First-principles data

## Sc3SiS2 (Immm), (010) surface
PBEsol results
work function φ: 3.43 eV

## yttrium gold telluride (Y5AuTe4) (I4/m), (310) facet
r2SCAN results
work function φ: 3.17 eV

## Tm<sub>5</sub>Al<sub>2</sub>O<sub>2</sub>(011) surface (Imma, no. 74)
r2SCAN results
work function φ: 3.37 eV

## Y<sub>2</sub>Ni<sub>2</sub>In(061) surface (Cmmm, no. 65), spin-restricted
r2SCAN results
work function φ: 3.47 eV

## Y<sub>8</sub>ZrN<sub>6</sub>(01-18) surface (R-3, no. 148)
r2SCAN results
work function φ: 3.18 eV

## ScTi<sub>2</sub>Sn(010) surface (Cmcm, no. 63)
r2SCAN results
work function φ: 3.26 eV

## Ta2Si (I4/mcm), (112) surface
r2SCAN results
work function φ: 4.08 eV

## Pd<sub>13</sub>Te<sub>2</sub>(131) surface (C2/m, no. 12)
r2SCAN results
work function φ: 4.97 eV

## Sc<sub>4</sub>NiAu<sub>3</sub>(104) surface (P4/mmm, no. 123), spin-restricted
r2SCAN results
work function φ: 3.65 eV

## Sc<sub>3</sub>CuGe<sub>3</sub>(001) surface (C2/m, no. 12)
r2SCAN results
work function φ: 4.49 eV

## MgCoZn (Imma), (011) surface
r2SCAN results
work function φ: 3.55 eV

## diniobium carbide (Nb<sub>2</sub>C) (Pbcn, no. 60), (101) facet
r2SCAN results
work function φ: 3.60 eV

## Ba2LaO3 (Immm), (001) surface
r2SCAN results
work function φ: 2.67 eV

## Ca<sub>2</sub>ZnSi<sub>3</sub>(012) surface (Fmmm, no. 69)
r2SCAN results
work function φ: 3.89 eV

## Nb<sub>6</sub>MoRu(314) surface (I4/mmm, no. 139)
r2SCAN+rVV10 results
work function φ: 3.85 eV

## In4Te (I4/m), (210) surface
r2SCAN+rVV10 results
work function φ: 4.00 eV

## CaGdSb(001) surface (I4/mmm, no. 139)
r2SCAN results
work function φ: 2.19 eV

## Sc<sub>5</sub>S<sub>7</sub>(31-1) surface (C2/m, no. 12)
r2SCAN results
work function φ: 3.59 eV

## MgNbAg(001) surface (P4/nmm, no. 129)
r2SCAN results
work function φ: 3.63 eV

## Tb2SeS (R-3m), (10-14) surface
r2SCAN results
work function φ: 2.39 eV

## HoMgSn (I4/mmm), (112) surface
r2SCAN results
work function φ: 4.07 eV

## NiPtGe<sub>2</sub>(11-1) surface (P2<sub>1</sub>/m, no. 11), spin-restricted
r2SCAN results
work function φ: 4.80 eV

## heazlewoodite (nickel subsulfide), (10-14) facet, spin-restricted
r2SCAN results
work function φ: 5.17 eV

## Fe<sub>4</sub>Co<sub>3</sub>Ge(10-14) surface (R-3m, no. 166)
r2SCAN results
work function φ: 4.22 eV

## Ca<sub>2</sub>ScPt<sub>7</sub>P<sub>3</sub>(116) surface (I-4m2, no. 119)
r2SCAN results
work function φ: 4.38 eV

## Pr<sub>2</sub>Pt<sub>2</sub>In(210) surface (P4/mbm, no. 127)
r2SCAN results
work function φ: 3.85 eV

## K<sub>2</sub>N<sub>2</sub>Cl(111) surface (C2/m, no. 12)
r2SCAN+rVV10 results
work function φ: 1.66 eV

## CaCu5-type SrCu<sub>5</sub>(11-20) surface
r2SCAN results
work function φ: 3.65 eV

## Nb5AlSn2 (I4/mcm), (100) surface
r2SCAN results
work function φ: 4.34 eV

## Y<sub>2</sub>SiTe(001) surface (I4<sub>1</sub>/amd, no. 141)
r2SCAN+rVV10 results
work function φ: 3.98 eV

## NbW<sub>4</sub>(310) surface (C2/m, no. 12)
r2SCAN results
work function φ: 4.49 eV

## TlSn<sub>2</sub>Se<sub>3</sub>(10-11) surface (P-3m1, no. 164)
r2SCAN+rVV10 results
work function φ: 4.49 eV